First-principles data

* In$_2$Ga$_3$N$_5$ [I$\bar{4}$m2]: HSE volume per atom 13 Å³/atom
* TaWMo$_2$P$_4$ [Amm2]: GGA-PBEsol lowest ω$_{opt}$(Γ) (< 0 if imaginary) 103.6 1/cm, electron-phonon interaction constant lambda 0.258, electronic mean free path ℓ at 300 K 8.840 nm